Formula, Space group, Functional, Remark, Energy of mixing from Os3Pd4 and Ru3Pd4 in the C2/m structure [meV/atom]
OsRu2Pd4, C2/m, r2SCAN+SOC, doubtful: it includes the strain energy of another functional's geometry, -7.314